Calculated properties

With r2SCAN+rVV10, we obtain for an ultrathin sheet of WSnS₄ (Cm) (4 layers) a theoretical VBM–CBM gap of 0.00 eV. With HSE06 hybrid DFT, we obtain for Nb9Pd25Au2 (C2) (far pair) (remark: doubtful: it includes the strain energy of another functional's geometry) a pair interaction energy (negative = attractive) of 0.082 eV. Calculations on a Ru_V center (site 3 of 4) in SrV₄O₁₀ (P-1) (1 in 8) with r2SCAN meta-GGA yield a total spin magnetic moment of the cell of 5 μB and a maximum site-projected spin moment of 0.994 μB. Calculations on hexagonal Cu₃P with SG4 yield an electronic density of states near the Fermi level (within about 0.4 eV) of 0.158 states/eV per atom. With HSE06 hybrid DFT, we obtain for Bi substituting for As (6-fold site) in Zn4As2Se (Cmcm) (1 in 8) a theoretical largest gap near E_F of 0.824 eV and a theoretical energy of the lowest unoccupied state relative to the highest occupied state of 0.824 eV. With DFT-LDA, we obtain for WAlO₄ (010) (P2₁/c) (9.0 Å film) an E_vac − E_F of 4.86 eV. With r2SCAN meta-GGA, we obtain for a Ga_Si center (site 3 of 8) in Si₈CGe₇ (Pm) (1 in 16) a cell parameter a of 6.632 Å, a b-axis length of 3.820 Å, a c lattice constant of 12.73 Å, an average distance from the dopant site to its 4 nearest neighbors of 2.374 Å and a change in average atomic volume of 0.393 %. Calculations on a Co_Cr center in Ta₃Mo₄Cr (P4/mmm) (1 in 4) with r2SCAN meta-GGA yield a cell parameter a of 3.174 Å, a c lattice constant of 12.65 Å, an average distance from the dopant site to its 8 nearest neighbors of 2.676 Å and a change in average atomic volume of 0.081 %. Calculations on a neutral Yb_Pd center (site 1 of 3) in Yb₃Pd₄ (R-3) (28-atom cell, Pd-rich) with DFT (PBEsol) (remark: doubtful) yield a formation energy of 3.44 eV. With DFT (PBEsol), we obtain for a neutral Ir_Ti center in Ti₂IrAl₃ (P6₃/mmc) (36-atom cell, from the pure elements) a formation energy of -0.22 eV. With r2SCAN meta-GGA, we obtain for a neutral v_Ba center (site 1 of 2) in ordered Ba₀.₇₅Ca₀.₂₅F₂ (I4/mmm) (24-atom cell) a mean outward NN displacement Δr around the defect of 0.292 Å and a maximum atomic displacement in the host lattice of 0.303 Å. With r2SCAN+rVV10, we obtain for TaPd (P4/nmm) an electronic density of states near the Fermi level (within about 0.4 eV) of 0.554 states/eV per atom. Calculations on YCuO₃ (100) (Pnma) (6.2 Å film) with HSE12 yield a theoretical lowest direct bandgap of 2.347 eV. Calculations on AgAu₃Al₄S₂Te₆ (P1) with PET-OMAD-S+D3(BJ) (machine-learned potential) yield a volume of 25.4 Å3/atom. Calculations on a Ba_Ti center in Cu3Au-type TiPt₃ (1 in 8) with PBEsol+SOC (remark: doubtful) yield an electronic density of states near the Fermi level (within about 0.4 eV) of 0.436 states/eV per atom. Calculations on Ta₄Cr₂C₃ (P3m1) with r2SCAN meta-GGA yield a cell parameter a of 3.043 Å and a c lattice constant of 14.00 Å. With r2SCAN meta-GGA, we obtain for the (110) surface of Cs2MnCl6 (Fm-3m) (10.7 Å film) an ionisation energy of 7.06 eV. With TM, we obtain for fluorite-type DyH₂ a net magnetic moment μ of 1.60 μ_B/atom. With SG4, we obtain for Al substituting for Pt (site 2 of 3) in Y2Pt4NiGa3 (C222) (1 in 12) (remark: doubtful: it includes the strain energy of another functional's geometry) a substitution energy E_sub of 0.88 eV. Calculations on YWN₃ (Ama2) with HSE12 yield a theoretical VBM–CBM gap of 2.85 eV. With DFT-LDA, we obtain for a Si_Hg center in stannite Cu₂HgGeS₄ (I-42m) (1 in 4) (remark: doubtful: it includes the strain energy of another functional's geometry) a substitution energy E_sub of 0.65 eV. Calculations on Sr₂MgS₃ (10-10) (P-3m1) (3.5 Å film) with r2SCAN+D3(BJ) yield a specific surface energy of 1.12 J m-2. With MACE-MPA-0 (machine-learned potential), we obtain for a neutral Li vacancy (site 1 of 3) in Li5Tl2 (R-3m) (28-atom cell, Li-rich) a formation energy of 0.71 eV. With r2SCAN meta-GGA, we obtain for a Li_Zn center (site 2 of 2) in CaZn (P6₃/mmc) (1 in 16) an electronic density of states near the Fermi level (within about 0.4 eV) of 0.719 states/eV per atom.